DFT results

[PBEsol] Cs2Cd2SSe2 (C2/m), +2% biaxial strain in the (100) plane: energy relative to the unstrained cell = 3.040 meV/atom, mean in-plane stress, positive in tension = 0.724 GPa
[MACE-MPA-0 (machine-learned potential)] In3BN3P (P3m1), -2% biaxial strain in the (11-20) plane: energy relative to the unstrained cell = 6.480 meV/atom, mean in-plane stress, positive in tension = -3.352 GPa
[PBEsol] Ge4SSeTe2 (R3m, rhombohedral), -1.5% (0001) biaxial strain, out-of-plane dimension fixed: energy relative to the unstrained cell = 4.685 meV/atom, mean in-plane stress, positive in tension = -2.217 GPa
[LDA] γ-InSe (R3m), +1.12% shear strain between [1-100] and [11-20]: energy relative to the unstrained cell = 0.263 meV/atom, shear stress = 0.264 GPa
[rev-vdW-DF2] PbTe (P63/mmc), -2.4% biaxial strain in the (11-20) plane: energy relative to the unstrained cell = 6.829 meV/atom, mean in-plane stress, positive in tension = -1.174 GPa
[PBEsol] Zn4AsPN6 (Cm, monoclinic), +2% (010) biaxial strain, out-of-plane dimension fixed: energy relative to the unstrained cell = 11.08 meV/atom, mean in-plane stress, positive in tension = 7.805 GPa
[PET-OMat-S (machine-learned potential)] ZrTa2Rh9 (P-3m1), +2% uniaxial strain along [11-20]: energy relative to the unstrained cell = 6.283 meV/atom, uniaxial stress, positive in tension = 6.510 GPa
[r2SCAN] post-perovskite MgGeO3 (Cmcm), +1% biaxial strain in the (100) plane, other dimensions held: energy relative to the unstrained cell = 2.680 meV/atom, mean in-plane stress, positive in tension = 4.598 GPa
[SevenNet-0 (machine-learned potential)] HfMoGe (Pnma, orthorhombic), -0.5% isotropic strain within the (010) plane: energy relative to the unstrained cell = 0.231 meV/atom, mean in-plane stress, positive in tension = -0.418 GPa
[PET-OMat-S (machine-learned potential)] PdNi2AgSn2 (Cmmm, orthorhombic), +0.8% isotropic strain within the (100) plane: energy relative to the unstrained cell = 1.015 meV/atom, mean in-plane stress, positive in tension = 1.112 GPa
[MACE-MPA-0 (machine-learned potential)] CaBi2HfO6 (R3, rhombohedral), -3.6% isotropic strain within the (0001) plane: energy relative to the unstrained cell = 29.00 meV/atom, mean in-plane stress, positive in tension = -8.411 GPa
[r2SCAN] Tl2PdHgCl6 (C2/m), +1.5% shear strain between [001] and [010]: energy relative to the unstrained cell = 0.156 meV/atom, shear stress = 0.115 GPa